## Mn<sub>3</sub>Al<sub>3</sub>SiGe<sub>2</sub> (space group Amm2)
GGA-PBEsol results
formation energy: -0.3 eV per atom

## Na<sub>2</sub>FeSnSe<sub>4</sub> (sodium iron tin selenide) (space group I-4)
GGA-PBEsol results
remark: not the ground state
formation energy: -0.6 eV per atom

## Pt<sub>2</sub>MoTeSe<sub>5</sub> (space group Cm)
GGA-PBEsol results
formation energy: -0.3 eV per atom

## SnZrS<sub>2</sub>Se<sub>2</sub> (space group C2/m)
BEEF-vdW results
formation energy: -0.9 eV per atom

## MgZnSeTe (space group Pmm2)
PET-MAD-S 1.6 (machine-learned potential) results
formation energy: -1.0 eV per atom

## NaAg<sub>2</sub>TlSe<sub>2</sub> (sodium silver thallium selenide) (space group P-3m1)
HSE06 results
formation energy: -0.5 eV per atom

## RaAgSF (space group P4/nmm)
r²SCAN results
formation energy: -2.2 eV per atom

## Zn<sub>2</sub>AuGaSe<sub>4</sub> (zinc gold gallium selenide) (space group Amm2)
r²SCAN results
formation energy: -0.5 eV per atom

## intermetallic CoAgCu<sub>2</sub>Al<sub>6</sub> (space group P3m1)
PET-OMat-S (machine-learned potential) results
formation energy: -0.2 eV per atom

## AgInSe<sub>2</sub> (silver indium diselenide) (space group Ama2)
r²SCAN results
formation energy: -0.5 eV per atom
measured: AgInSe2 (I-42d): formation enthalpy = -241.8 kJ/mol, or -0.6265 eV/atom

## intermetallic Pd<sub>2</sub>Rh<sub>2</sub>Cu (space group Cmcm)
SevenNet-0 (machine-learned potential) results
formation energy: 0.1 eV per atom

## ZrNbV<sub>2</sub>Ge<sub>2</sub> (zirconium niobium vanadium germanide) (space group P4mm)
r²SCAN results
formation energy: -0.6 eV per atom